DFT results

compound & symmetry & case & experiment & functional & result \\
\hline
tetragonal BiCuSeO & P4/nmm & phosphorus-for-oxygen substitution, 1/8 substitution & - & DFT (LDA) & lattice parameter along the a axis 3.948 Å; unit-cell parameter c 8.862 Å; average distance from the impurity site to the 4 nearest atoms 2.552 Å; volume change per atom 4.863 % \\
orthorhombic Si$_{3}$C & Imm2 & - & - & DFT-r2SCAN & lattice parameter along the a axis 3.398 Å; b-axis lattice constant 11.55 Å; unit-cell parameter c 6.056 Å; mass density 2.692 g/cc; mean distance to the closest neighbouring atom 1.930 Å; min. internuclear distance 1.906 Å \\
trigonal WMoS$_{3}$Te & P3m1 & antimony-for-tungsten substitution, -1.5% biaxial strain in the (0001) plane (indexed on the ordered cell), 1 in 4 & - & PBE+D3(BJ) & lattice parameter along the a axis 3.186 Å; unit-cell parameter c 12.78 Å; average distance from the impurity site to the 6 nearest atoms 2.780 Å; volume change per atom 1.990 % \\
rhombohedral KYF$_{2}$I$_{2}$ & R3m & selenium-for-iodine substitution (6-fold site), 1/8 substitution & - & PBE+D3(BJ) & lattice parameter along the a axis 4.108 Å; unit-cell parameter c 33.12 Å; average distance from the impurity site to the 6 nearest atoms 2.991 Å; volume change per atom -1.018 % \\
SrPtSi & P213 & K substituting for Sr, 1 in 8 & - & DFT-PBEsol & lattice parameter along the a axis 6.483 Å; average distance from the impurity site to the 20 nearest atoms 3.638 Å; volume change per atom 0.512 % \\
CuPt-ordered Ga$_{2}$AsSb & R3m & - & - & DFT-PBE & lattice parameter along the a axis 4.236 Å; unit-cell parameter c 20.76 Å \\
ScGa2AlN4 & P-42m & - & - & DFT-PBEsol & lattice parameter along the a axis 4.579 Å; unit-cell parameter c 4.516 Å \\
rhombohedral Co$_{3}$InPbS$_{2}$ & R$\bar{3}$m & zinc-for-indium substitution, 1/4 substitution & - & DFT-PBEsol & lattice parameter along the a axis 5.281 Å; unit-cell parameter c 13.38 Å; average distance from the impurity site to the 6 nearest atoms 2.679 Å; volume change per atom -1.174 % \\
orthorhombic BaPbZr$_{2}$O$_{6}$ & Pmm2 & fluorine-for-oxygen substitution (4-fold site), 8.33% F substitution & - & DFT-PBEsol & lattice parameter along the a axis 4.185 Å; b-axis lattice constant 8.376 Å; unit-cell parameter c 4.226 Å; average distance from the impurity site to the 2 nearest atoms 2.230 Å; volume change per atom 1.386 % \\
HfWN2 & P-6m2 & Mo substituting for W, 1 in 9 & - & DFT-PBEsol & lattice parameter along the a axis 2.919 Å; unit-cell parameter c 5.841 Å; average distance from the impurity site to the 6 nearest atoms 2.160 Å; volume change per atom -0.067 % \\
tetragonal InAlN$_{2}$ & I$\bar{4}$2d & - & - & DFT-PBEsol & lattice parameter along the a axis 4.700 Å; unit-cell parameter c 9.206 Å \\
hexagonal Ge$_{3}$C & P$\bar{6}$m2 & - & - & DFT-PBEsol & lattice parameter along the a axis 3.599 Å; unit-cell parameter c 12.38 Å; mass density 5.495 g/cc; mean distance to the closest neighbouring atom 2.115 Å; min. internuclear distance 1.587 Å \\
cubic LiRhAl$_{2}$ & Fm$\bar{3}$m & silicon-for-aluminum substitution, 1/16 substitution & - & DFT-PBEsol & lattice parameter along the a axis 5.989 Å; average distance from the impurity site to the 8 nearest atoms 2.542 Å; volume change per atom -0.644 % \\
monoclinic Sc$_{4}$InN$_{5}$ & C2/m & - & - & DFT-PBE & lattice parameter along the a axis 10.66 Å; b-axis lattice constant 3.230 Å; unit-cell parameter c 7.884 Å; mass density 5.115 g/cc; mean distance to the closest neighbouring atom 2.233 Å; average bond length from In to its 6 closest atoms 2.338 Å \\
trigonal Ga$_{3}$Al$_{2}$InN$_{3}$P$_{3}$ & P31m & - & - & DFT-PBE & lattice parameter along the a axis 6.178 Å; unit-cell parameter c 5.922 Å \\
pseudocubic cadmium indium selenide & - & - & a = 5.823 Å (298 K, a = c) & DFT-PBEsol & lattice parameter along the a axis 5.783 Å; unit-cell parameter c 5.917 Å \\
rhombohedral zinc indium sulfide & R3m & - & a = 3.873, c = 37.067 Å (polytype IIIa) & r²SCAN+D3(BJ) & lattice parameter along the a axis 3.874 Å; unit-cell parameter c 36.63 Å \\
trigonal Sr$_{2}$CaO$_{3}$ & P$\bar{3}$m1 & nitrogen-for-oxygen substitution (next to 3 Ca and 3 Sr), biaxially strained by -2.4% in the (0001) plane ({111} in cubic notation), 16.7% replaced by nitrogen & - & DFT-PBE & lattice parameter along the a axis 3.508 Å; unit-cell parameter c 9.103 Å; average distance from the impurity site to the 6 nearest atoms 2.594 Å; volume change per atom 1.784 % \\
trigonal ZrSiC$_{2}$ & P3m1 & - & - & DFT-PBEsol & lattice parameter along the a axis 3.302 Å; unit-cell parameter c 16.70 Å \\
tetragonal KTlI$_{2}$ & P4/mmm & - & - & DFT-PBE & lattice parameter along the a axis 4.319 Å; unit-cell parameter c 8.608 Å; mass density 5.143 g/cc; mean distance to the closest neighbouring atom 3.734 Å; min. internuclear distance 3.731 Å \\
rhombohedral CrCo$_{3}$Si$_{4}$ & R3 & - & - & DFT-PBEsol & lattice parameter along the a axis 6.267 Å; unit-cell parameter c 7.729 Å \\
rhombohedral Cs$_{2}$Tl$_{2}$Cl$_{3}$F$_{3}$ & R3m & - & - & DFT-PBE & lattice parameter along the a axis 7.453 Å; unit-cell parameter c 18.12 Å; mass density 4.789 g/cc; mean distance to the closest neighbouring atom 2.610 Å; average bond length from Tl to its 3 closest atoms 2.452 Å \\
TaPt2S4Se2 & P-3m1 & - & - & PBE+D3(BJ) & lattice parameter along the a axis 3.549 Å; unit-cell parameter c 15.78 Å \\
WSeTe & - & free-standing 2D crystal, in-plane strain ε$_{xx}$ = ε$_{yy}$ = +1.2% & - & DFT-PBEsol & lattice parameter along the a axis 3.423 Å; distance between the outermost atomic planes 3.460 Å \\